Compound	Method	Energy referenced to the starting point [eV]
Si: silicon with 1 C and 2 H added, structure a73453	PBEsol	1.77